Simulation summary

| Compound | Method | Remark | Log10 of the forward rate constant in s⁻¹ (200 °C, per site at unit coverages) | Log10 of the forward rate constant in s⁻¹ (300 °C, per site at unit coverages) | Log10 of the forward rate constant in s⁻¹ (400 °C, per site at unit coverages) |
|---|---|---|---|---|---|
| surface step RhF5* + AlH3F* → RhHF5* + AlH2F* on the Al/Rh-terminated (110) face of RhAl | harmonic transition-state theory on r2SCAN+rVV10//rev-vdW-DF2 | the same calculation in rev-vdW-DF2 missed its lab check on barriers; only an estimate, as no saddle converged; further bonds break past the saddle | -5.0 | -1.9 | 0.4 |